crystal  symmetry  system  lab value  functional  remark  surface formation energy [J/m^2]
L12 Co3Pt (111)  -  4.2 Å slab  -  GGA-PBEsol  -  2.2
Ge1 Si1 W1 (100)  Cmmm  4.7 Å slab  -  GGA-PBE  -  1.8
Ag1 Au1 (11-20)  P-6m2  7.3 Å slab  -  MACE-MPA-0 (machine-learned potential)  -  0.8
Bi2 Tl1 (11-20)  P6/mmm  8.6 Å slab  -  PET-OMAD-S (machine-learned potential)  -  0.3
B1 zirconium nitride (001)  -  9.1 Å slab  -  r²SCAN  -  1.6
Cu1 O4 Sr2 (001)  I4/mmm  6.0 Å slab  -  MACE-MPA-0 (machine-learned potential)  -  0.5
ZrSiO4  I-4m2  (100) surface, 7.4 Å film  -  GGA-PBEsol  -  0.7
NbPS  Immm  (001) surface, 11.9 Å film  -  GGA-PBEsol  -  1.4
YB2C2  P4/mbm  (101) surface, 8.8 Å film  -  PET-OMat-S (machine-learned potential)  -  1.8
Ca1 Sn1 (010)  Cmcm  11.5 Å slab  -  GGA-PBEsol  -  0.5
Ga1 In1 P1 Sb1 (11-20)  R3m  8.6 Å slab  -  PET-OMAD-S (machine-learned potential)  -  0.3
Fe2Ni  P-3m1  (0001) surface, 12.1 Å film  -  MEAM (force field)  -  2.3
As1 Bi1 Si1 Zn1 (11-20)  R3m  6.2 Å slab  -  vdW-DF-C09  doubtful: it includes the strain energy of another functional's geometry  0.7
Pt2Mo-type VNi2 (010)  Immm  8.8 Å slab  -  revPBE  doubtful: it includes the strain energy of another functional's geometry  2.7
Ag3 In1 (11-20)  P-6m2  6.1 Å slab  -  PET-MAD-S 1.6 (machine-learned potential)  -  0.7
zinc-blende GaP  F-43m  (110) surface, 17.3 Å film  surface energy = 1.5 J/m² (single crystal, (110) face, indentation bend fracture)  GGA-PBEsol  -  0.9